DFT-r2SCAN predicts that B4 Ni1 Y1 [I4/mmm, No. 139] has a mean on-site force constant Φii of Y of 140 N/m, a mean on-site force constant Φii of Ni of 229 N/m and a mean on-site force constant Φii of B of 284 N/m. DFT-r2SCAN predicts that potassium fluorotitanate [P-3m1, No. 164] has a mean on-site force constant Φii of K of 34 N/m, a mean on-site force constant Φii of Ti of 512 N/m and a mean on-site force constant Φii of F of 122 N/m. r2SCAN+U gives langasite-type Sr3Fe3TaSi2O14 a mean on-site force constant Φii of Sr of 103 N/m, a mean on-site force constant Φii of Fe of 333 N/m, a mean on-site force constant Φii of Ta of 477 N/m, a mean on-site force constant Φii of Si of 716 N/m and a mean on-site force constant Φii of O of 254 N/m. DFT-r2SCAN gives MgIn2P2 [P63/mmc] a mean on-site force constant Φii of Mg of 43 N/m, a mean on-site force constant Φii of In of 118 N/m and a mean on-site force constant Φii of P of 107 N/m. r2SCAN+rVV10 predicts that Ba3 O1 Se2 [C2/c, No. 15] has a mean on-site force constant Φii of Ba of 78 N/m, a mean on-site force constant Φii of O of 96 N/m and a mean on-site force constant Φii of Se of 51 N/m. DFT-r2SCAN predicts that RhSbS3 [Pnma] has a mean on-site force constant Φii of Rh of 268 N/m, a mean on-site force constant Φii of Sb of 116 N/m and a mean on-site force constant Φii of S of 147 N/m. r2SCAN+rVV10 predicts that Ba1 Cu1 Te3 Y1 [Cmcm, No. 63] has a mean on-site force constant Φii of Ba of 56 N/m, a mean on-site force constant Φii of Y of 100 N/m, a mean on-site force constant Φii of Cu of 43 N/m and a mean on-site force constant Φii of Te of 90 N/m. DFT-r2SCAN gives Ca10 F2 O24 P3 V3 [P-6, No. 174] a mean on-site force constant Φii of Ca of 119 N/m, a mean on-site force constant Φii of V of 862 N/m, a mean on-site force constant Φii of P of 1018 N/m, a mean on-site force constant Φii of O of 286 N/m and a mean on-site force constant Φii of F of 63 N/m. r2SCAN+rVV10 gives Bi1 Cs1 S4 Si1 [P2_1/c, No. 14] a mean on-site force constant Φii of Cs of 27 N/m, a mean on-site force constant Φii of Bi of 98 N/m, a mean on-site force constant Φii of Si of 311 N/m and a mean on-site force constant Φii of S of 131 N/m. r2SCAN+U gives O9 Sr2 V3 [Cc, No. 9] a mean on-site force constant Φii of Sr of 85 N/m, a mean on-site force constant Φii of V of 681 N/m and a mean on-site force constant Φii of O of 241 N/m. DFT-r2SCAN gives Cu2SiS3 [Cmc21] a mean on-site force constant Φii of Cu of 67 N/m, a mean on-site force constant Φii of Si of 266 N/m and a mean on-site force constant Φii of S of 179 N/m. DFT-r2SCAN gives BaSn2O3 [C2] a mean on-site force constant Φii of Ba of 91 N/m, a mean on-site force constant Φii of Sn of 224 N/m and a mean on-site force constant Φii of O of 149 N/m.